Simulation summary

| formula | space group | functional | result |
|---|---|---|---|
| In₂Ga₂Se₃Te | Cm | PET-OMAD-S+D3(BJ) (machine-learned potential) | G_VRH 19.70 GPa; Hill-averaged Young's modulus 50.06 GPa |
| HgZn₅SeTe₅ | P3m1 | DFT-PBEsol | bulk modulus K 49 GPa |